| formula | space group | system | theory | remark | average electron effective mass [m0] |
|---|---|---|---|---|---|
| ordered Cd<sub>0.5</sub>Zn<sub>0.5</sub>Al<sub>1.5</sub>Ga<sub>0.5</sub>O<sub>4</sub> | P-1, No. 2 | - | DFT (PBE) | - | 0.28 |
| Al2B4PN5 | C222 | - | DFT (PBEsol) | doubtful | 0.39 |
| NaLiTa2O6 | R3 | - | AM05 | - | 0.82 |
| AgHf2N3 | R-3m | - | DFT (PBE) | - | 0.44 |
| SnPtSSe<sub>3</sub> | Pm, No. 6 | sheet, 4 monolayers | PBE+D3(BJ) | doubtful: the gap is so narrow that the bands may be inverted | 0.97 |
| Cu2WS2Se2 | Fmm2 | - | LDA+U | - | 0.94 |
| PtP<sub>2</sub>SnSe<sub>6</sub> | C2, No. 5 | - | DFT (PBE) | - | 0.56 |
| Sn<sub>3</sub>S<sub>4</sub>Se<sub>2</sub> | Cm, No. 8 | - | PBE+D3(BJ) | - | 0.34 |
| ordered WS<sub>0.5</sub>Se<sub>1.5</sub> | C2/m, No. 12 | - | optB88-vdW | doubtful | 0.55 |
| LiAl<sub>5</sub>O<sub>8</sub> | Pmna, No. 53 | - | PBE+U | - | 0.40 |
| Sn<sub>3</sub>S<sub>2</sub>Se<sub>4</sub> | R3, No. 146 | sheet, 2 monolayers | PBE+D3(BJ) | - | 0.32 |
| Sn4Se7S | P3m1 | - | r²SCAN+rVV10 | - | 0.59 |